According to HSE06, La_Y in Mg7Y3Ru intermetallic in P6_3/mmc (1 in 12) has a near-Fermi-level density of states (DOS, window half-width ≈ 0.4 eV) of 0.529 states/eV per atom. At the HSE06 level, a (100) slab of beryllium cadmium selenide BeCdSe2 in Pna2_1 (10.1 Å film) shows a computed electronic band gap of 2.91 eV.